Simulation summary

With r2SCAN+rVV10//rev-vdW-DF2, we obtain for the bond scission of adsorbed NH2 that gives NH* and H* on molybdenum (111) (remark: the same calculation in rev-vdW-DF2 missed its lab check) a reaction barrier measured from the adsorbed reactant of 1.10 eV.

With r2SCAN+rVV10//rev-vdW-DF2, we obtain for the elementary step RuCl2(CO)2* → RuCl(CO)2* + Cl* on the Ru/Si-terminated (110) surface of RuSi in the CsCl structure type (remark: the same calculation in rev-vdW-DF2 missed its lab check; the saddle has no imaginary mode on a rigid slab) a reaction barrier measured from the adsorbed reactant of 0.78 eV.

With optB88-vdW//rev-vdW-DF2, we obtain for decomposition of surface-bound BHOC(CH3)(CHC(CH3)(O)) to adsorbed acetylacetonate and adsorbed BH on rhodium (211) (acac: acetylacetonate) (remark: the same calculation in rev-vdW-DF2 missed its lab check; a bond is so stretched that an adsorbate may be little more than its pieces; further bonds break past the saddle) a reaction barrier measured from the adsorbed reactant of 0.56 eV.

Calculations on CH3O* dissociation to CH3* + O* on the CoAl(110) surface exposing both Al and Co with optB88-vdW//rev-vdW-DF2 (remark: the same calculation in rev-vdW-DF2 missed its lab check) yield a reaction barrier measured from the adsorbed reactant of 1.44 eV.